- diamond cubic Si (Fd-3m), Al on Si's site next to Au on Si's site, charge +1, spin 1/2, about Cs symmetry, nucleus: Si with 4 Si at 2.35 to 2.36 Å, 3.74 Å from the atom with the most spin, mean of 2 alike: DD-PBE0 on HSE06 geometries atomic spin population (Voronoi partitioning) 0.028 electrons
- 3C-SiC (F$\bar{4}$3m), N$_\text{C}$–V$_\text{C}$ pair, 3C polytype, charge 0, spin 1/2, about Cs symmetry, nucleus: Si with 3 C at 1.87 to 1.92 Å and 1 Si at 2.64 Å, with the most spin, mean of 2 alike: HSE06 atomic spin population (Voronoi partitioning) 0.225 electrons, s-orbital spin population in the atom's PAW sphere 0.025 electrons, p-orbital spin population in the atom's PAW sphere 0.086 electrons, integrated d spin density inside the atomic PAW sphere 0.006 electrons